Computed values

## gallium mononitride, Rh interstitial (Rh_i), charge +2, spin 1/2, about Cs symmetry, nucleus: Rh with 6 N at 2.15 to 2.41 Å and 6 Ga at 2.29 to 2.72 Å, part of the defect and with the most spin
HSE results
remark: transition-metal guests' couplings missed their lab check; the orbital term is left out, and may be large
isotropic ¹⁰³Rh hyperfine coupling a: 38.2 MHz
anisotropic ¹⁰³Rh hyperfine constant b (A∥ = a + 2b): -21.5 MHz

## alpha-aluminum(III) oxide, Rh interstitial (Rh_i), charge +2, spin 1/2, about Ci symmetry, nucleus: Rh with 6 O at 2.01 to 2.16 Å and 2 Al at 2.27 to 2.28 Å, part of the defect and with the most spin
r²SCAN on HSE06 geometries results
remark: transition-metal guests' couplings missed their lab check; the orbital term is left out, and may be large
isotropic ¹⁰³Rh hyperfine coupling a: 53.4 MHz
anisotropic ¹⁰³Rh hyperfine constant b (A∥ = a + 2b): -23.5 MHz

## hafnium zirconate (space group #7), Hf-site Rh (Rh_Hf), polar orthorhombic phase, Hf and Zr in alternate (001) planes, charge -2, spin 1/2, about C1 symmetry, nucleus: Rh with 5 O at 2.08 to 2.26 Å, part of the defect and with the most spin
HSE results
remark: transition-metal guests' couplings missed their lab check; the orbital term is left out, and may be large
isotropic ¹⁰³Rh hyperfine coupling a: 6.02 MHz
anisotropic ¹⁰³Rh hyperfine constant b (A∥ = a + 2b): -23.5 MHz